Calculated properties

| Crystal | Symmetry | Case | Functional | Remark | Result |
|---|---|---|---|---|---|
| monoclinic HfO2 | P21/c | C on O's site next to Nb on Hf's site, charge +2, spin 1/2, on the O site with 3 Hf at a mean 2.08 Å, about C1 symmetry, nucleus: O with 1 Nb at 2.13 Å and 3 Hf at 2.13 to 2.33 Å, 2.76 Å from the atom with the most spin | DD-PBE0 on HSE06 geometries | - | isotropic part of the ¹⁷O hyperfine tensor -5.86 MHz; axial component of the ¹⁷O hyperfine tensor, (A∥ − A_iso)/2 -2.81 MHz; quadrupolar coupling constant χ of oxygen-17 1.14 MHz; spin density integrated over the atom's Voronoi cell 0.018 electrons |
| AlHI* → AlH* + I* on the Al-terminated NiAl(100) surface | - | - | r²SCAN+rVV10//rev-vdW-DF2 | the same calculation in rev-vdW-DF2 missed its lab check | activation energy from the adsorbed reactant 0.20 eV |